bare TiN(100), MoCl5 adsorbed on a full inhibitor layer of trimethoxy(phenyl)silane (bound by SiPh(OMe)3 → SiC8H11O2* + CH3O*; 1.1 per nm²), 1.78 nm² cell, gas at 10 Pa; transition-state theory on r2SCAN+rVV10 (remark: not checked against measurements; its electronic state is in doubt; with estimated vibrations); log10 of the equilibrium fractional coverage by the intact molecule, ignoring reactions (400 °C) 0.0
bare Cu(111), pentakis(dimethylamido)tantalum adsorbed on a full inhibitor layer of acetic acid (bound by AcOH → C2H3O2* + ½ H2; 6.7 per nm²), less one molecule per cell,, 1.48 nm² cell, gas at 10 Pa; transition-state theory on rev-vdW-DF2//r2SCAN+rVV10 (remark: not checked against measurements; with estimated vibrations); log10 of the equilibrium fractional coverage by the intact molecule, ignoring reactions (250 °C) -10.4
amorphous Al2O3 surface bearing 7.2 OH groups per nm², Mo(CO)6 adsorbed on a full inhibitor layer of hexanethiol (bound by HexSH + OH* → C6H13S* + H2O; 4.5 per nm²), 1.11 nm² supercell, gas pressure 10 Pa; transition-state theory on rev-vdW-DF2//r2SCAN+rVV10 (remark: not checked against measurements; one patch of a glass that a learned potential made; the slab has a lower form; with estimated vibrations); log10 of the equilibrium fractional coverage by the intact molecule, ignoring reactions (250 °C) -9.8
bare W(110), tetrakis(ethylmethylamido)hafnium adsorbed on a full inhibitor layer of acetylacetone (enol) (bound by Hacac → C5H7O2* + ½ H2; 2.7 per nm²), less one molecule per cell,, 1.48 nm² cell, gas at 10 Pa; transition-state theory on optB88-vdW//r2SCAN+rVV10 (remark: not checked against measurements; with estimated vibrations); log10 of the equilibrium fractional coverage by the intact molecule, ignoring reactions (250 °C) -5.6
a-Si3N4 surface bearing 4.3 NH2 groups and 4.3 NH groups per nm², butylsilane adsorbed, 1.16 nm² supercell, gas pressure 10 Pa; transition-state theory on HSE06-D3(BJ)//r2SCAN+rVV10 (remark: not checked against measurements; one patch of a glass that a learned potential made; the slab has a lower form); log10 of the equilibrium fractional coverage by the intact molecule, ignoring reactions (250 °C) -6.2
amorphous SiO2 surface bearing 4.1 OH groups per nm², bis(2,4-dimethylpentadienyl)ruthenium adsorbed on a full inhibitor layer of acetic acid (bound by AcOH + OH* → C2H3O2* + H2O; 3.4 per nm²), less one molecule per cell,, 1.45 nm² supercell, gas pressure 10 Pa; transition-state theory on r2SCAN+rVV10 (remark: not checked against measurements; one patch of a glass that a learned potential made; the slab has a lower form; with estimated vibrations); log10 of the equilibrium fractional coverage by the intact molecule, ignoring reactions (250 °C) -8.5
bare Ru(0001) slab, (2,4-dimethylpentadienyl)(ethylcyclopentadienyl)ruthenium adsorbed on a full inhibitor layer of pyridine (bound by pyridine → pyridine*; 2.5 per nm²), 1.57 nm² supercell, gas pressure 10 Pa; transition-state theory on rev-vdW-DF2//r2SCAN+rVV10 (remark: not checked against measurements; with estimated vibrations); log10 of the equilibrium fractional coverage by the intact molecule, ignoring reactions (250 °C) -8.7
amorphous HfO2 with 6.7 OH per nm², methoxo(methyl)bis(methylcyclopentadienyl)hafnium adsorbed on a full inhibitor layer of trimethoxy(propyl)silane (bound by Si(nPr)(OMe)3 + H* → SiC5H13O2* + CH4O; 2.5 per nm²), less one molecule per cell,, 1.19 nm² cell, gas at 10 Pa; transition-state theory on optB88-vdW//r2SCAN+rVV10 (remark: not checked against measurements; one patch of a glass that a learned potential made; with estimated vibrations); log10 of the equilibrium fractional coverage by the intact molecule, ignoring reactions (250 °C) -2.6
hydroxylated m-ZrO2(-111), bridging OH coverage 4.5 nm⁻², tricarbonyl(trimethylenemethane)ruthenium adsorbed on a full inhibitor layer of acetic acid (bound by AcOH + OH* → C2H3O2* + H2O; 4.5 per nm²), 1.33 nm² supercell, gas pressure 10 Pa; transition-state theory on r2SCAN+rVV10 (remark: not checked against measurements; with estimated vibrations); log10 of the equilibrium fractional coverage by the intact molecule, ignoring reactions (250 °C) -6.8
amorphous TiO2 surface bearing 4.1 OH groups per nm², TiCl4 adsorbed on a full inhibitor layer of bis(dimethylamino)dimethylsilane (bound by SiMe2(NMe2)2 + H* → SiC4H12N* + C2H7N; 2.0 per nm²), less one molecule per cell,, 1.46 nm² supercell, gas pressure 10 Pa; transition-state theory on optB88-vdW//r2SCAN+rVV10 (remark: not checked against measurements; one patch of a glass that a learned potential made; with estimated vibrations); log10 of the equilibrium fractional coverage by the intact molecule, ignoring reactions (250 °C) -2.6
a-Si2N2O with mixed termination (1.7 NH2 + 3.4 OH + 3.4 NH per nm²), tricarbonyl(trimethylenemethane)ruthenium adsorbed on a full inhibitor layer of (dimethylamino)trimethylsilane (bound by SiMe3(NMe2) + H* → SiC3H9* + C2H7N; 2.5 per nm²), 1.18 nm² supercell, gas pressure 10 Pa; transition-state theory on rev-vdW-DF2//r2SCAN+rVV10 (remark: not checked against measurements; one patch of a glass that a learned potential made; the slab has a lower form; with estimated vibrations); log10 of the equilibrium fractional coverage by the intact molecule, ignoring reactions (250 °C) -11.0
Cu2O(100) slab with 5.6 bridge-bonded OH per nm² (native Cu oxide model), bis(cyclopentadienyl)cobalt adsorbed, 1.43 nm² supercell, gas pressure 10 Pa; transition-state theory on HSE06-D3(BJ)//r2SCAN+rVV10 (remark: not checked against measurements); log10 of the equilibrium fractional coverage by the intact molecule, ignoring reactions (250 °C) -5.6
Si(100)-(2×1):H with one H per dimer atom, bis(ethylbenzene)molybdenum adsorbed, 1.18 nm² supercell, gas pressure 10 Pa; transition-state theory on optB88-vdW//r2SCAN+rVV10 (remark: not checked against measurements; a structure isn't fully relaxed; an electron probably moves on adsorption; crowded by its periodic images); log10 of the equilibrium fractional coverage by the intact molecule, ignoring reactions (250 °C) -5.3
bare Mo(110) slab, Mo(C6H6)2 adsorbed, 1.12 nm² supercell, gas pressure 10 Pa; transition-state theory on rev-vdW-DF2//r2SCAN+rVV10 (remark: this method missed its lab check on desorption; a structure isn't fully relaxed; crowded by its periodic images; the adsorbed molecule has a nearly broken bond); log10 of the equilibrium fractional coverage by the intact molecule, ignoring reactions (250 °C) 0.0